{"formula": "the gas-phase dissociative electron attachment e⁻ + AsHMe2 → AsHMe⁻ + CH3", "xc": "B2GP-PLYP-D3(BJ)//ωB97X-D3(BJ)", "remark": "not checked against measurements", "0 K thermochemical threshold energy [eV]": 1.80}
{"formula": "the reaction 2 IrAl(s) + IrF6(g) → 2 AlF3(s) + 3 Ir(s)", "xc": "RPBE//rev-vdW-DF2", "remark": "this method missed its lab check, putting depositions too far uphill", "ΔE_el for the reaction [eV]": -13.09, "reaction free energy at 200 °C with each gas at 1 bar [eV]": -11.91, "reaction free energy at 300 °C with each gas at 1 bar [eV]": -11.68, "reaction free energy at 400 °C with each gas at 1 bar [eV]": -11.46}
{"formula": "the aqueous equilibrium [Cu(SO4)(H2O)3]⁻ + SO4²⁻ ⇌ [Cu(SO4)2]³⁻ + 3 H2O", "case": "ligand, in any protonation state: sulfate", "xc": "ωB97M-V/C-PCM//B3LYP-D4 with no outer waters", "remark": "the same calculation in ωB97M-V/SMD missed its lab check", "log10 K_assoc at T = 25 °C": 4.8}
{"formula": "gas-phase reaction Mg(OtBu)2 + NH3 → Mg(NH2)(OtBu) + tBuOH", "xc": "ωB97M(2)//PBE0-D3(BJ)", "remark": "not checked against measurements; the saddle lies below the separated products; the reactants first form a complex; the barrier from the reactants' complex may be much higher", "H_TS − ΣH(separated reactants) at 298 K, one step [kJ/mol]": -36.2}
{"formula": "HfO₄Zr", "sg": "Pc, no. 7", "case": "Cu(Hf) center, polar orthorhombic phase, Hf and Zr in alternate (001) planes, charge -2, spin 1/2, about C1 symmetry, nucleus: O with 1 Cu at 1.99 Å, 1 Hf at 2.08 Å and 1 Zr at 2.09 Å, 1.99 Å from the atom with the most spin, mean of 2 alike", "xc": "r2SCAN on HSE06 geometries", "∫(ρ↑ − ρ↓) dV over the atom's Voronoi cell [electrons]": 0.080}
{"formula": "a-SiO₂ with an OH site density of 4.1 sites/nm²", "case": "reaction O-H* + Ru(EtCp)2 → O-Ru(EtCp)* + EtCpH (Ru(EtCp)2 = bis(ethylcyclopentadienyl)ruthenium) at a full inhibitor layer of benzotriazole (bound by benzotriazole + OH* → C6H4N3* + H2O; 2.1 per nm²), 1.45 nm² cell", "xc": "rev-vdW-DF2//r2SCAN+rVV10", "remark": "not checked against measurements; an unconfirmed saddle; one patch of a glass that a learned potential made; the slab has a lower form", "transition-state energy relative to the separated reactants [eV]": 1.50, "surface reaction barrier starting from the adsorbed state [eV]": 2.46}
{"formula": "(110)-oriented silicon in which every top surface atom carries one H atom", "case": "etch step (*Si)(*SiH)2Si(OH) + H2O(g) → (*Si)(*SiH)Si(OH)2 + *SiH2 (H2O breaking the Si-Si chain bond), 1.25 nm² cell", "xc": "HSE06-D3(BJ)//r2SCAN+rVV10 with a ωB97M-V cluster correction", "remark": "r2SCAN+rVV10 missed its lab check on barriers", "E_act (adsorbed reactants → TS) [eV]": 2.39, "transition-state energy relative to the separated reactants [eV]": 2.06, "backward activation energy E_a,b [eV]": 1.87}
{"formula": "single gas-phase pair of neutral V and Rb atoms", "case": "lowest electronic state found, positive if the Rb end is positive", "xc": "scalar-relativistic r2SCAN", "dipole moment at a separation of 0.6 Å [D]": 2.64, "dipole moment at a separation of 0.7 Å [D]": 1.66, "dipole moment at a separation of 0.8 Å [D]": 1.04, "dipole moment at a separation of 0.9 Å [D]": 0.61, "dipole moment at a separation of 1 Å [D]": 0.48, "dipole moment at a separation of 1.1 Å [D]": -0.21}
{"formula": "paratellurite (O₂Te)", "case": "Mo(Te) center, in the growth that favours it most, with chemical potentials relative to the elements of -3.62 eV for Mo and 0 eV for Te", "xc": "r2SCAN with HSE06 band edges", "remark": "not checked against measurements", "defect formation energy at the valence band maximum (q = +2) [eV]": -2.35, "defect formation energy at the valence band maximum (q = +1) [eV]": -0.06, "defect formation energy at the valence band maximum (q = 0) [eV]": 1.95, "defect formation energy at the valence band maximum (q = -1) [eV]": 4.73, "defect formation energy at the valence band maximum (q = -2) [eV]": 8.14, "ΔH_f (E_F = E_VBM + E_g/2) [eV]": 1.81}
{"formula": "an isolated pair of neutral O and Ta atoms", "case": "lowest electronic state found, head-on collision, by centre-of-mass energy", "xc": "scalar-relativistic r2SCAN", "remark": "not checked against measurements; lacks spin-orbit coupling, which matters here", "closest-approach distance at 1 eV [Å]": 1.289, "closest-approach distance at 3 eV [Å]": 1.261, "closest-approach distance at 10 eV [Å]": 1.185, "closest-approach distance at 30 eV [Å]": 1.055, "closest-approach distance at 100 eV [Å]": 0.861}
{"formula": "the reaction 3 Rh(acac)(CO)2(g) + 4 SiH4(g) → Rh3Si4(s) + 3 CH3CCH(g) + 3 CH2CO(g) + 6 CO(g) + 13/2 H2(g) + 3 H2O(g)", "case": "acac: acetylacetonate", "xc": "RPBE//rev-vdW-DF2", "remark": "this method missed its lab check, putting depositions too far uphill", "ΔE_el for the reaction [eV]": 7.03, "reaction free energy at 200 °C with each gas at 1 bar [eV]": -3.81, "reaction free energy at 300 °C with each gas at 1 bar [eV]": -5.87, "reaction free energy at 400 °C with each gas at 1 bar [eV]": -7.92}
{"formula": "Si-O bond breaking by F⁻(aq) in SiO₂ modeled as a Si(OSiH₃)(OH)F-OSiH₃ cluster", "case": "3 further explicit waters, etchant at 1 mol/L, associative path", "xc": "LC-ωPBE-D3(BJ)/SMD//B3LYP-D4", "remark": "this method missed its lab check", "ΔG of the reactant complex vs. separated reactants (25 °C) [kJ/mol]": 19.6, "relative Gibbs energy of TS1 (Si-F formation, 25 °C, separated reactants taken as zero) [kJ/mol]": 37.3, "Gibbs free energy change for forming the intermediate adduct from the separated reactants at 25 °C [kJ/mol]": 9.8, "ΔG of TS2 vs. separated reactants (Si–O cleavage, 25 °C) [kJ/mol]": 80.0, "ΔG of the product complex vs. separated reactants (25 °C) [kJ/mol]": 22.7}
{"formula": "amorphous InGaZnO_x (In/Ga/Zn molar ratio 2/1/1)", "case": "O atom (bonded to 2 In, 1 Ga and 1 Zn; 2.80 Å from the defect) at an O vacancy holding one H (charge +1; as H on metal; the missing O was bonded to 2 In, 1 Ga and 1 Zn; nearest metals In at 2.1 Å, Zn at 2.2 Å, In at 2.2 Å, Ga at 2.5 Å and Zn at 3.0 Å)", "xc": "DFT-r2SCAN", "remark": "such values missed their lab check; a learned potential made the glass", "¹⁷O QCC (C_Q) [MHz]": -2.12, "η_Q": 0.36}
{"formula": "initially bare Ir(111), after adsorbing 7.9 Br per nm²", "case": "reaction Br(g) → Br(surface), 0.76 nm² cell", "xc": "RPBE//r2SCAN+rVV10", "remark": "r2SCAN+rVV10 missed its lab check", "mean ΔE_rxn from zero up to this coverage [eV]": -1.99}
{"formula": "amorphous In-Ga oxide (In:Ga = 3:1)", "case": "O atom (bonded to 2 In and 1 Ga; 3.43 Å from the defect) at an O vacancy holding one H (charge +1; as H on metal; the missing O was bonded to 1 In and 2 Ga; nearest metals Ga at 2.1 Å, In at 2.3 Å, Ga at 2.7 Å, Ga at 3.3 Å and In at 3.5 Å)", "xc": "DFT-r2SCAN", "remark": "not checked against measurements; a learned potential made the glass; without the cell's charged background, about 0.2 eV higher per unit of positive charge; with the core hole its sign may differ", "initial-state O 1s core-level binding energy shift relative to the O average in the defect-free film [eV]": -0.22, "change in the atom's initial-state O 1s binding energy on introducing the defect [eV]": 0.03}
{"formula": "decomposition step of surface-bound cyclic CCHCHCHCH to cyclic CCCHCHCH plus adsorbed H on Al/Rh-terminated RhAl(110)", "xc": "harmonic transition-state theory on rev-vdW-DF2", "remark": "this method missed its lab check on barriers", "lg(k_fwd/s⁻¹) at 200 °C": 8.2, "lg(k_fwd/s⁻¹) at 300 °C": 9.1, "lg(k_fwd/s⁻¹) at 400 °C": 9.8, "log10 k_b (s⁻¹ per site, unit coverages) at 300 °C": 6.0}